Calculated properties

We ran r²SCAN on the (201) surface of Mn6ZnGaN2 [P4/mmm] and found that its surface energy γ is 1.4 J/m2. When the (0001) face of D019 GdAl3 is calculated with r²SCAN, the surface energy γ is 1.4 J/m2. When the (0 0 1) face of orthorhombic YRe2SiC [Cmcm, orthorhombic] is calculated with r2SCAN+rVV10, the surface energy γ is 2.6 J/m2. When the (0 0 1) face of orthorhombic Ho3AlC3 [Pnma, orthorhombic] is calculated with r2SCAN+D4, the surface energy γ is 1.4 J/m2. When the (01-12) face of rhombohedral La2Ni3Ir [R-3m, rhombohedral] (no spin) is calculated with r²SCAN, the surface energy γ is 1.2 J/m2. We ran r2SCAN+rVV10 on the (1 0 0) face of cubic hafnium dodecaboride (HfB12) [Fm-3m, cubic] and found that its surface energy γ is 2.9 J/m2. We ran r²SCAN on the (1 1 0) face of MoPt2-type VPt2 and found that its surface energy γ is 2.1 J/m2. We ran r²SCAN on the (1 7 1) face of orthorhombic Hf2CuGe4 [Cmcm, orthorhombic] and found that its surface energy γ is 1.4 J/m2. When the (10-1) surface of MgCl6 [C2/m] is calculated with r2SCAN+rVV10, the surface energy γ is 0.2 J/m2. When the (0001) face of rhombohedral Ti5Al2C3 [R-3m, rhombohedral] is calculated with PBEsol, the surface energy γ is 2.1 J/m2. When the (0001) surface of CsCu3O2 [P-3m1] is calculated with r²SCAN, the surface energy γ is 0.3 J/m2. We ran r²SCAN on the (0 1 0) face of triclinic CsSnS3 [P-1, triclinic] and found that its surface energy γ is 0.1 J/m2. When the (1 0 2) face of tetragonal Ga4GeSb2S [I-42m, tetragonal] is calculated with r2SCAN+rVV10, the surface energy γ is 0.7 J/m2. When the (11-20) face of rhombohedral Zr2AuZn16 [R3m, rhombohedral] is calculated with r²SCAN, the surface energy γ is 1.3 J/m2. When the (0 0 1) face of triclinic Y16Mo15O48Te [P-1, triclinic] is calculated with r2SCAN+U, the surface energy γ is 1.6 J/m2. We ran PBEsol on the (1 0 0) face of cubic chromium monocarbide (CrC) [Fm-3m, cubic] and found that its surface energy γ is 1.2 J/m2. We ran r2SCAN+U on the (0 1 0) face of σ-nickel diphosphate and found that its surface energy γ is 0.8 J/m2. When the (0 1 1) face of monoclinic CuMg2V2O8 [P2_1/c, monoclinic] is calculated with r2SCAN+U, the surface energy γ is 0.9 J/m2. When the (01-12) face of rhombohedral zinc hexafluorozirconate (ZnZrF6) [R-3, rhombohedral] is calculated with r²SCAN, the surface energy γ is 0.4 J/m2. When the (10-11) surface of ZrTi2N [P63/mmc] is calculated with r²SCAN, the surface energy γ is 2.0 J/m2. We ran r²SCAN on the (1 0 0) face of tetragonal Y3Pt5Cu2 [P4/mbm, tetragonal] and found that its surface energy γ is 1.4 J/m2. We ran r²SCAN on the (0 4 1) face of orthorhombic Fe2CoB2 [Cmmm, orthorhombic] and found that its surface energy γ is 2.3 J/m2. When the (01-11) face of trigonal FeCo4Ga [P3m1, trigonal] is calculated with r²SCAN, the surface energy γ is 2.3 J/m2. When the (1 0 2) face of orthorhombic Ca3CuAg [Pmc2_1, orthorhombic] is calculated with r2SCAN+rVV10, the surface energy γ is 0.8 J/m2. When the (110) surface of In8Rh(PF6)7F6 [P1] is calculated with r²SCAN (remark: perhaps lowered by a distortion), the surface energy γ is 0.1 J/m2. We ran r²SCAN on the (1 0 -1) face of monoclinic Sc16Co24Ir7Ag [C2/m, monoclinic] and found that its surface energy γ is 2.0 J/m2. We ran r2SCAN+rVV10 on the (010) surface of MgCd2Te3 [Cc] (another cut) and found that its surface energy γ is 0.4 J/m2. We ran r²SCAN on the (1 0 0) face of triclinic AgAlSi3O8 [P-1, triclinic] and found that its surface energy γ is 1.0 J/m2. When the (1 0 0) face of orthorhombic Al5O3N3 [Pmm2, orthorhombic] is calculated with r²SCAN, the surface energy γ is 2.3 J/m2. When the (1 0 0) face of triclinic Hf3Ni7 [P-1, triclinic] (no spin) is calculated with r²SCAN, the surface energy γ is 2.3 J/m2. We ran r2SCAN+rVV10 on the (1 0 -1) face of monoclinic Ti6ON5 [C2/m, monoclinic] and found that its surface energy γ is 1.8 J/m2. When the (10-10) surface of ScRuP [P-62m] is calculated with r²SCAN, the surface energy γ is 2.1 J/m2.